HISS predicts that In2Ga2AsP2Sb (space group P2) (+2% biaxial strain in the (100) plane) has a calculated band gap of 0.8 eV.